Calculated properties

The (110) face of post-perovskite calcium iridate (9.0 Å slab) was studied in BLYP (remark: doubtful: it includes the strain energy of another functional's geometry), where its surface energy equals 1.4 J/m2.